Calculations on the decomposition of surface-bound Ru(CH2CHCH2)2 to surface-bound Ru(CH2CHCH2)(CH2CCH2) and hydrogen adatom on Ru(0001) with harmonic transition-state theory on r2SCAN+rVV10//rev-vdW-DF2 (remark: the same calculation in rev-vdW-DF2 missed its lab check on barriers; the barrier may be far too high, as the path may not begin at the reactant's lowest pose) yield a log10 of the forward rate constant in s⁻¹ (200 °C) of 7.1, a log10 of the forward rate constant in s⁻¹ (300 °C) of 8.3, a log10 of the forward rate constant in s⁻¹ (400 °C) of 9.0 and a log10 of the backward rate constant in s⁻¹ (300 °C, per site at unit coverages) of 3.4. With harmonic transition-state theory on rev-vdW-DF2, we obtain for the decomposition of surface-bound NHN to surface-bound N2 and hydrogen adatom on Mo(321) (remark: this method missed its lab check on barriers) a log10 of the forward rate constant in s⁻¹ (200 °C) of 7.8, a log10 of the forward rate constant in s⁻¹ (300 °C) of 8.7, a log10 of the forward rate constant in s⁻¹ (400 °C) of 9.4 and a log10 of the backward rate constant in s⁻¹ (300 °C, per site at unit coverages) of -0.5.